Simulation summary

Formula; Symmetry; System; Method; Result
monoclinic KYW2O8; -; electron carriers; r2SCAN + spin-orbit coupling; "600 K Seebeck coefficient when doped to 1e+18 carriers per cubic centimeter -776 μV K⁻¹; 600 K Seebeck coefficient when doped to 1e+19 carriers per cubic centimeter -577 μV K⁻¹; 600 K Seebeck coefficient when doped to 1e+20 carriers per cubic centimeter -379 μV K⁻¹; 600 K Seebeck coefficient when doped to 1e+21 carriers per cubic centimeter -180 μV K⁻¹"
Ca2GaRhO5; #36; at T = 600 K; r2SCAN; "median phonon group velocity (heat-carrying modes, κ_max direction) 2.7 km s⁻¹; κ-weighted median phonon lifetime for transport along the most conductive direction 1.5 ps"
Sn2TeAt2; #166; at T = 300 K; r2SCAN+rVV10; "median phonon group velocity (heat-carrying modes, κ_max direction) 0.98 km s⁻¹; κ-weighted median phonon lifetime for transport along the most conductive direction 13 ps"
FeSbO2F2; C2/c; -; r2SCAN+U; "rms vibrational amplitude of iron along a single axis at T = 298 K 0.070 angstrom; rms vibrational amplitude of antimony along a single axis at T = 298 K 0.078 angstrom; rms vibrational amplitude of oxygen along a single axis at T = 298 K 0.088 angstrom; rms vibrational amplitude of fluorine along a single axis at T = 298 K 0.102 angstrom"